Computed values

## Hf4O in R-3, neutral H interstitial, 30-atom cell, O-rich
TM results
remark: doubtful: it includes the strain energy of another functional's geometry
defect formation enthalpy ΔHf: -0.44 eV

## Sn4As3S in Cmmm, neutral As vacancy (site 2 of 2), 32-atom cell, from the pure elements
AM05 results
remark: doubtful: it includes the strain energy of another functional's geometry
defect formation enthalpy ΔHf: 0.74 eV

## Sc6In2N in Fm-3m, neutral Sc vacancy, 36-atom cell, from the pure elements
BEEF-vdW results
remark: doubtful: it includes the strain energy of another functional's geometry
defect formation enthalpy ΔHf: 1.56 eV

## ZrRuAu2 in #123, V_Ru[0], pure-element reservoirs, 32-atom supercell
PET-MAD-S 1.6 (machine-learned potential) results
defect formation enthalpy ΔHf: 0.82 eV